PBEsol gives Na2PdC2 (space group P-3m1) a lowest optical phonon at the zone centre (negative if imaginary) of 87.28 cm⁻¹.

r2SCAN+rVV10 gives Hf3ZrO8 (space group P-1, #2) (remark: doubtful) a hole mass (harmonic mean over directions) of 1.308 m_e.

PBE+D3 predicts that GaAlAsSb (space group P3m1) has an elastic Debye temperature of 301.7 K.

MACE-MPA-0 (machine-learned potential) gives Co3Ni2Si10 (space group I4/mmm, #139) (-1.6% biaxial strain in the (110) plane) an energy relative to the unstrained cell of 4.019 meV/atom and a mean in-plane stress, positive in tension of -3.103 GPa.

PBEsol predicts that YSc2InN4 (space group I-4m2, #119) (-1% uniaxial strain along [110]) (remark: without LO-TO splitting) has a top optical phonon of 501 cm-1.

PET-OMat-S (machine-learned potential) predicts that ZrTiCr2Fe2 (space group Amm2, #38) has a volume of 13.7 Å³/atom.

MACE-MPA-0 (machine-learned potential) predicts that CoNi (space group P4/mmm, #123) (+0.75% biaxial strain in the (001) plane) has an energy relative to the unstrained cell of 1.014 meV/atom and a mean in-plane stress, positive in tension of 1.927 GPa.

HSE06@PBE predicts that a sheet of Ga3Se2S (+1.5% biaxial strain in its plane) has an ionization energy of 6.37 eV.

PET-OMat-S (machine-learned potential) predicts that Pb2FeNbO6 (space group P4/mmm, #123) (+0.8% uniaxial strain along [001]) has a volume of 13.4 Å³/atom.

PET-OMat-S (machine-learned potential) gives Pd2In2Bi (space group P3m1) (remark: without LO-TO splitting) a top optical phonon of 176 cm-1.

HSE06@PBE gives tetragonal HfO2 (+1.5% biaxial strain in the (001) plane) a theoretical band gap of 6.30 eV. In experiments on unstrained HfO2 (phase not stated), the band gap is 5.8 eV (approximate).

PBE gives Ca2CdGe (space group Fmmm, #69) a volume of 25.8 Å³/atom.

EAM (force field) gives L10 NiFe (space group P4/mmm, #123) (+0.75% biaxial strain in the (001) plane) an energy relative to the unstrained cell of 0.435 meV/atom and a mean in-plane stress, positive in tension of 0.782 GPa.

PBE predicts that HfZr2SiO8 (space group I-4, #82) has a static permittivity of 22.5.

PBE predicts that RbLiSr2Cl6 (space group P4/mmm, #123) (at 3 GPa) (remark: doubtful) has a hole mass (harmonic mean over directions) of 2.483 m_e.

PBEsol gives FeCoTe2 (space group Imm2, #44) (+1.2% biaxial strain in the (001) plane) a longest distance from Te to its first shell of neighbours of 2.658 Å and a strain normal to the (001) plane of -0.951 %.